{"compound": "In3AlSb2As2", "space_group": "C2", "system": "under 1.5 GPa", "method": "r2SCAN meta-GGA", "calculated band gap Eg [eV]": 0.66}